DFT results

Mn₂Fe₃WP₆O₂₄ [R3]; r²SCAN+U; energy above hull: 15 meV/atom; density: 3.81 g/cm³
As₂O₃ [C2]; r²SCAN+rVV10; elastic constant (C11): 57.6 GPa; elastic constant (C12): 24.0 GPa; elastic constant (C13): 2.5 GPa; elastic constant (C22): 43.9 GPa; elastic constant (C23): 6.0 GPa; elastic constant (C33): 25.3 GPa
Pd3Pt4Ge [I4/mmm]; r²SCAN; volume: 15.0 Å³ per atom
Zn₃LaAs₃ [Pnma]; HSE06; calculated least direct gap: 0.61 eV; calculated band gap with spin-orbit coupling: 0.38 eV